DFT results

- zinc blende InP (F-43m, cubic), cadmium–silicon complex (CdIn–SiIn), net charge 0 e: r2SCAN q_Bader(P) for one atom 4.4 Å from the defect center -0.81 e, q_Bader(In) for one atom 4.6 Å from the defect center 0.82 e, avg. Bader charge (4 In sites, 5.4 Å from defect center) 0.82 e